Calculated properties

non-crystalline In-Zn oxide of metal composition In:Zn = 1:3, O atom (bonded to 1 In and 3 Zn; 3.41 Å from the defect) at interstitial H (charge -1; as a hydroxyl; nearest metals Zn at 2.5 Å, Zn at 2.6 Å, Zn at 2.7 Å, Zn at 2.7 Å and Zn at 2.8 Å) by HSE06 on r2SCAN geometries (remark: such values missed their lab check; a learned potential made the glass; it may ionize in a larger cell; metals trap two of the electrons, and in HSE06 such forms are almost never as stable as charge +1; includes a lasting rearrangement of the glass; the sign means little, as η is near 1) => ¹⁷O C_Q -1.83 MHz
Ge, point defect Pt_Ge, at the measured lattice, charge -1, spin 1/2, about Cs symmetry, nucleus: Ge with 4 Ge at 2.44 to 2.45 Å, 4.02 Å from the atom with the most spin, mean of 2 alike by r2SCAN on HSE06 geometries (remark: sensitive to the k-mesh) => net unpaired spin inside the atomic Voronoi polyhedron 0.043 electrons
AlAs (F-43m), Al recoil, one simulation of a primary knock-on atom with 4 bonds to arsenic, 0 K cell of 144 atoms, launched with 24.8 eV roughly 3° off [111] and 3° from head-on toward a bonded neighbor, launch line passing 0.1 Å from the arsenic atom 2.5 Å ahead by r2SCAN molecular dynamics => t(E_pot,max) 157.3 fs, PKA displacement at the potential energy maximum 4.22 Å, closest approach between any two aluminum atoms in the cell 2.27 Å, closest approach between any aluminum atom and any arsenic atom in the cell 1.43 Å, closest approach between any two arsenic atoms in the cell 2.18 Å
N-substituted o-HfO2 (Pca2₁, polar) with N on 3.12% of anion sites and compensating vacancies on 1.56% of O sites, lattice-matched to the (111) plane of the polar phase at 0% biaxial strain, in its own lowest-energy orientation, Hf32O61N2 supercell by r²SCAN (remark: not checked against measurements) => pseudocubic short-axis length 5.032 Å, intermediate pseudocubic lattice parameter 5.075 Å, longest pseudocubic axis 5.253 Å
GaN, (F_N + Li_Ga) complex, charge +1, spin 1/2, about Cs symmetry, nucleus: F with 1 Li at 2.07 Å and 3 Ga at 2.13 to 2.26 Å, part of the defect, 3.42 Å from the atom with the most spin by HSE06 => net unpaired spin inside the atomic Voronoi polyhedron 0.001 electrons, atomic p spin population ρp (PAW sphere) 0.001 electrons
amorphous In-Ga-Zn oxide (In:Ga:Zn = 2:1:3), O atom (bonded to 2 In and 1 Ga; 2.33 Å from the defect) at interstitial H (charge +1; as a hydroxyl; nearest metals Zn at 2.6 Å, Ga at 2.8 Å, In at 2.8 Å, In at 2.8 Å and Ga at 2.9 Å) by LAK on r2SCAN geometries (remark: such values missed their lab check; a learned potential made the glass; includes a lasting rearrangement of the glass) => ¹⁷O C_Q 4.24 MHz
Ga vacancy near the GaN(1-100)/SiO2 interface, 0.6 Å into GaN from interface no. 2, site having 3 N and 1 O atoms as bonding partners by HSE06 (remark: one site in one model) => net spin polarization N↑ − N↓ in charge state -3 0.00 Bohr magnetons, min. O-N distance across vacancy (charge state -3) 3.02 Å
one tantalum atom incorporated on the cobalt sublattice of CoSi2 at 3.8 Å below the Co/Si-terminated (110) face by BEEF-vdW on rescaled rev-vdW-DF2 geometries (remark: the same calculation in rev-vdW-DF2 missed its lab check on pure metals; metastable, as the impurity lies lower away from the site) => E_sub (Ta from Ta(s), Co to FM Co(s)) 2.24 eV
clean monoclinic HfO2(001) surface, Si atom (bonded to 4 F, and to O of the surface) of intact adsorbed SiF4, adsorbed at a surface density of 0.95 × 10¹⁴ per cm² by HSE06 ΔSCF on r2SCAN+rVV10 geometries (remark: not checked against measurements; the surface is metastable, as it has a lower form; at best metastable, as a reacted form is lower; a bond of the surface opens) => Si 2p3/2 CLS relative to Si coordinated to 4 F in an isolated SiF4 molecule -1.74 eV
NW (Pm-3m), point defect Na_W, rich limits from the elemental reference phases or the onset of spontaneous vacancy formation, neglecting secondary compound phases by PBEsol on r2SCAN geometries (remark: not checked against measurements) => solution energy of Na under W-rich conditions, relative to bulk Na 3.90 eV, solution energy of Na under N-rich conditions, relative to bulk Na 2.81 eV
polar orthorhombic Hf0.5Zr0.5O2 containing Si on 3.12% of cation sites and uncompensated V_O on 3.12% of O sites, no applied stress, one quasirandom Zr16Hf15SiO62 supercell, single-domain homogeneous reversal, Pbcm-mediated, O crossing from one side of the cation planes to the other by PBEsol (remark: the same calculation in r2SCAN+rVV10 missed its lab check; real films switch at far lower fields) => Ec,int from the path's maximum slope, forward direction 16.8 MV/cm, homogeneous-switching coercive field from the path's steepest slope, backward 12.8 MV/cm
thermal atomic layer deposition of NiSi on NiSi(010) (Ni/Si-terminated, axes b < a < c), first dose Ni(CH2CHCH2)2, second dose SiH3CH3, doses: 10 Pa for 2 s then 100 Pa for 10 s, with 5 s purges by a mean-field microkinetic model on rev-vdW-DF2 (worse than guessing on published processes) (remark: this model missed its lab check; growth from the precursor alone may be false; the precursor already loosens a ligand as it lands; the model has no sink for the precursor's carbon, so any that stays limits growth; saturation is unsure, as dense layers rebuild the surface; no growth of NiSi, with solid C favoured; that may be false, as this functional puts deposition too far uphill; not yet steady) => net Ni GPC at 100 °C 0.0097 atoms/nm², net Si GPC at 100 °C 0.010 atoms/nm²
the gas-phase protolysis W(CH3)6 + N2H4 → W(NH2NH)(CH3)5 + CH4 by transition-state theory with Eckart tunneling on PW6B95-D3(BJ)//ωB97X-D3(BJ) (remark: the same calculation in ωB97M-V missed its lab check on rates) => log₁₀[k∞(100 °C)/(cm³ molec⁻¹ s⁻¹)] -23.9, log₁₀[k∞(200 °C)/(cm³ molec⁻¹ s⁻¹)] -22.4, log₁₀[k∞(300 °C)/(cm³ molec⁻¹ s⁻¹)] -21.3, log₁₀[k∞(400 °C)/(cm³ molec⁻¹ s⁻¹)] -20.4
Al3Nb (I4/mmm), D0₂₂, (001)[010] shear, other stress components relaxed by r²SCAN (remark: past the first instability in r2SCAN) => true shear stress at a shear strain of 24.5% 20.2 GPa, true shear stress at a shear strain of 28% 21.0 GPa, true shear stress at a shear strain of 31.5% 21.3 GPa, true shear stress at a shear strain of 35% 21.0 GPa, true shear stress at a shear strain of 38.5% 19.9 GPa
pristine Cu(111) slab, band of the antisymmetric Mo-Cl stretch of Cl bonded to Cu and Mo (one mode per cell) at the reacting site after the step MoO2Cl2 → MoOCl2* + O*, 0.9 nm² supercell by rev-vdW-DF2 (remark: the product may have lower forms) => mean length of the bonds involved in the stretch 2.313 Å
4H-SiC (P63mc), O on C's site next to Sc on Si's site, 4H polytype, charge 0, spin 1/2, on the hexagonal site of C and the quasi-cubic site of Si, about C1 symmetry, nucleus: C with 4 Si at 1.86 to 1.89 Å, 1.86 Å from the atom with the most spin, the lower in isotropic coupling's size of 2 such by HSE06 => ¹³C hyperfine A-tensor eigenvalue closest to zero 16.4 MHz, ¹³C hyperfine tensor eigenvalue with the second-largest absolute value 16.8 MHz, largest-magnitude principal component of the carbon-13 HFC tensor 32.3 MHz, core spin-polarisation contribution to the ¹³C Fermi contact term -4.16 MHz
a parallel bilayer of CdI2-type ZnBr2 on ZrS2 in AbC CaB stacking, sites lettered from the bottom, anions in capitals, strained to a common lattice by r2SCAN+rVV10 (remark: not checked against measurements) => ΔE_stack vs. AbC AbC 62.01 meV per unit cell, interlayer distance between facing atomic planes 3.715 Å, ΔV (top vacuum − bottom vacuum) 98.3 mV
AlCu3 (Pmmn), freestanding 1.34-nm-thick (001)-oriented thin film, [010] transport at 300 K, Al/Cu termination on both sides with the cut 0.77 Å above the next Cu layer, 12 atomic layers, axes chosen so that a is shorter than b by PBEsol on rescaled r2SCAN geometries (remark: not checked against measurements) => Sharvin conductance per unit width 13.4 G₀/nm, ballistic conductance per unit cross-sectional area 0.774 ×10¹⁵ S/m², (G_bal/A)/(G_bal/A)_bulk 0.806, (σ/τ)/(σ/τ)_bulk at equal constant τ 0.719
second transition state in the aqueous cleavage of the Si-O bond of Si(OH)3-OB(OH)3⁻ (a cluster model of borosilicate glass) by H2PO4⁻, 3 further explicit waters, etchant at 1 mol/L, associative path; at this point: Si-O breaks by B3LYP-D4/C-PCM (remark: continuum solvation is poor at so high a charge) => Si–O distance to the leaving group 2.286 Å, abs(ν_imag) 110 cm⁻¹
isolated Zn adatom at a close-packed step edge of W(110) by r2SCAN+rVV10 (remark: the slab's magnetism may be an artefact) => ΔE(terrace → step foot) -0.589 eV
pristine β-Ga2O3(010), Ti atom (in Cl3Ti; bonded to 3 Cl, and to 2 O of the surface) of the adsorbed product of the step TiCl4 → TiCl3* + Cl*, adsorbed at a surface density of 0.73 × 10¹⁴ per cm² by r2SCAN+rVV10 (remark: the surface is metastable, as it has a lower form; the product may have lower forms) => min. Ti-Cl bond distance 2.18 Å, largest bond length d(Ti–Cl) 2.58 Å, distance from Ti to the nearest surface O atom 1.72 Å, maximum Ti–O bond distance to the substrate 1.88 Å, height relative to the topmost heavy atom of the surface before adsorption 1.5 Å
bare amorphous InGaZnO4, band of the symmetric C-H stretch of CH3 bonded to two Zn (one mode per cell) at the reacting site after the step AlMe2* → AlMe* + Me* (earlier: AlMe3 monomer dissociates at its bond to Me), 1.2 nm² cell by rev-vdW-DF2 (remark: such values missed their lab check in r2SCAN+rVV10; one small patch, and a learned potential made the glass; the product may have lower forms) => harmonic vibrational frequency 2907 cm⁻¹
near-interfacial V_O (H added) in HfO2/Si(001), 2.7 Å into the amorphous HfO2 from interface 1, the upper (001) face of silicon against HfO2 by HSE06 (remark: one site in one model; a nearby site is lower; a lower state of another sort isn't counted; a lower structure may be missing; not checked against measurements) => Eb,H (positive if bound) w.r.t. interstitial H 6.9 Å into amorphous HfO2 at mid-gap EF of Si 0.09 eV, binding energy of H relative to an interstitial H 6.9 Å into the amorphous HfO2, EF at the conduction-band minimum of Si (positive = bound) 1.22 eV
N3Nb4 (I4/mmm), Si_i diffusion by r²SCAN => Bader charge of Si in the lowest-energy configuration -0.80 e, local magnetic moment on Si in the most stable configuration 0 Bohr magnetons, ΔV_rel (ground state) 13.3 Å^3, closest Si-Nb contact in the lowest-energy structure 2.34 Å